DFT results

## HfCp(NMe2)3 adsorbed on bare amorphous InGaZnO4, coverage 0.86 per nm², intact
r²SCAN+rVV10 results
remark: not checked against measurements; one small patch, and a learned potential made the glass
adsorption energy E<sub>ads</sub> (negative = exothermic): -3.61 eV

## adsorbed SiBr<sub>4</sub> on the silicon-terminated (210) surface of TiSi (indexed with b < c < a)
r²SCAN+rVV10//rev-vdW-DF2 results
remark: the same calculation in rev-vdW-DF2 missed its lab check
E<sub>ads</sub> (negative if bound): -0.76 eV
energy of formation from HBr(g), SiH<sub>4</sub>(g) and H<sub>2</sub>(g): -3.89 eV

## HCl adsorbate on NH<sub>2</sub>/NH-terminated β-Si<sub>3</sub>N<sub>4</sub>(0001) (6.0 NH<sub>2</sub> nm⁻², 6.0 NH nm⁻²), coverage 0.67 per nm², intact
RPBE-D3//r²SCAN+rVV10 results
remark: not checked against measurements; at best metastable, as a reacted form is lower in r2SCAN+rVV10
adsorption energy E<sub>ads</sub> (negative = exothermic): -0.15 eV

## SiI2 adsorbed on Si/Ti-terminated Ti5Si3(0001)
optB88-vdW//rev-vdW-DF2 results
remark: the same calculation in rev-vdW-DF2 missed its lab check; the program warned about an electronic state; some starts fell apart, so it may be short-lived
E<sub>ads</sub> (negative if bound): -3.88 eV
energy of formation from HI(g), SiH<sub>4</sub>(g) and H<sub>2</sub>(g): -4.00 eV